* RhPt2Ga2 (P-3m1), neutral Rh on the Ga site, 45-atom supercell: r²SCAN+SOC density of states within about 0.4 eV of the Fermi level 0.370 states/eV per atom
* Zr4SnSe5Te5 (P3m1), neutral Se-site vacancy (site 2 of 5), 45-atom supercell: r²SCAN+D3(BJ) mean outward shift of the defect site's first shell of neighbours 0.385 Å, largest shift of a host atom 0.408 Å
* IrGe4 (P3121), Sb substituting for Ir, 1 in 6: optPBE-vdW (remark: doubtful: it includes the strain energy of another functional's geometry) substitution energy 3.02 eV
* SrPd4Bi2 (I4/mcm), neutral Bi on the Pd site, 28-atom supercell: DFT (PBEsol) density of states within about 0.4 eV of the Fermi level 0.483 states/eV per atom
* Ge2TeS2 (Cc): r2SCAN meta-GGA computed widest gap near the Fermi level 1.657 eV, computed gap between filled and empty levels 1.657 eV
* La3Ta2N6, (101) thin film, around 12 angstroms thick, outermost tantalum swapped out for antimony: HSE06 hybrid DFT work function 3.89 eV
* FePd3 (R-3m), (11-20) face, slab thickness = 4.1 Å: EAM (force field) surface energy 1.84 J/m2
* Pb2SSe (P4/nmm), (101) face, slab thickness = 12.3 Å: r²SCAN+SOC (remark: doubtful: this method may have relaxed the cell to another structure than the given one) ionization potential 4.64 eV
* NiTeO2 (R-3m), C substituting for O, site fraction 1/16: HSE06 hybrid DFT net spin moment of the cell 2.06 μB, largest spin moment on one atom 1.729 μB
* HfNb2C2 (C2/m): DFT-LDA density of states within about 0.4 eV of the Fermi level 0.341 states/eV per atom
* Hf3Zr3Co4Si6 (Amm2), Au substituting for Co (site 2 of 2), 1 in 12: MACE-MPA-0 (machine-learned potential) substitution energy 1.16 eV
* SrCaCr2O8 (I-4m2): HSEsol computed band gap 3.89 eV
* baryte (BaSO4), (100) face, slab thickness = 4.4 Å: r²SCAN+D3(BJ)-ATM surface energy 0.54 J/m2
* Ga2NbPO8 (P-4): DFT (PBEsol) (remark: doubtful) hole mass (harmonic mean over directions) 5.674 m_e
* Mn4GaAl5 (C2/m): WC magnetic moment 0.93 μB/atom
* KTlS3 (Cc), Te substituting for S (next to 2 S), site fraction 1/18: DD-RSH-CAM computed widest gap near the Fermi level 1.766 eV, computed gap between filled and empty levels 1.766 eV
* LaY4Al2 (R-3m), (11-20) face, slab thickness = 8.0 Å: r2SCAN meta-GGA work function 3.41 eV
* Nb3Al2C (P4_132), Cr substituting for Nb, site fraction 1/24: r2SCAN meta-GGA (remark: doubtful: the moment doesn't fit the electron count, so bands are partly filled on this k-mesh) net spin moment of the cell 2.399 μB, largest spin moment on one atom 2.336 μB
* Ta2NbCo9 (R-3m), (0001) surface, 12.3 Å film: DFT (PBEsol) magnetic moment 0.45 μB/atom
* SnGe9 (I-4m2), Al substituting for Sn, site fraction 1/5: DFT-LDA density of states within about 0.4 eV of the Fermi level 0.103 states/eV per atom
* Ba2ThAg2Se5 (C2/m), (100) face, slab thickness = 6.3 Å: vdW-DF2 (remark: doubtful: it includes the strain energy of another functional's geometry) surface energy 0.64 J/m2
* full-Heusler ZrNi2Sn, (110) face, slab thickness = 6.6 Å: r2SCAN meta-GGA surface energy 1.59 J/m2
* GaAlS3 (R32), neutral Al vacancy, 70-atom cell, from the pure elements: DFT (PBEsol) (remark: doubtful) formation energy 6.08 eV
* BaAgAl2 (C2/m): DFT (PBEsol) bulk modulus 46 GPa
* LaCuIn (P31m), Pb substituting for In, site fraction 1/9: r2SCAN meta-GGA density of states within about 0.4 eV of the Fermi level 0.597 states/eV per atom
* In8GaSi (P1): HSE06 hybrid DFT density of states within about 0.4 eV of the Fermi level 0.397 states/eV per atom
* Ti2Fe3Sb2 (R3m), (11-20) face, slab thickness = 4.2 Å: HSE06 hybrid DFT computed smallest direct gap 0.631 eV
* Fe3Al5 (P4/mmm), (110) surface, 4.1 Å film: DFT (PBEsol) magnetic moment 0.69 μB/atom
* Zn2SnGeP4 (Pm): r2SCAN meta-GGA lattice constant a 6.781 Å, lattice constant b 3.931 Å, lattice constant c 6.792 Å, density 4.340 g/cm³, mean distance to the nearest neighbour 2.351 Å, mean distance from Sn to its 4 nearest neighbours 2.526 Å
* Mg2Rh3In (Cmmm): r2SCAN meta-GGA lattice constant a 4.417 Å, lattice constant b 13.25 Å, lattice constant c 3.145 Å
* Fe6PdPt3Ni4 (P1): HSE03 (remark: doubtful: the cells may be in different spin or electronic states, so their differences needn't come from the stated change) density of states within about 0.4 eV of the Fermi level 0.402 states/eV per atom, spin polarisation near the Fermi level -46.86 %, largest spin moment on one atom 3.346 μB
* Sc3NbPd12 (P4/mmm), neutral Pd-site vacancy (site 3 of 5), 32-atom supercell: r2SCAN meta-GGA mean outward shift of the defect site's first shell of neighbours -0.021 Å, largest shift of a host atom 0.040 Å